Calculated properties

With ωB97M-V//ωB97X-D3(BJ), we obtain for gaseous Mo(iPrCp)2 (name: bis(isopropylcyclopentadienyl)molybdenum) a molybdenum 4d content of the orbital vacated by vertical electron removal of 80 %, a carbon 2p content of the orbital vacated by vertical electron removal of 19 % and a hole-orbital RMS radius (vertical ionisation) of 1.6 angstrom.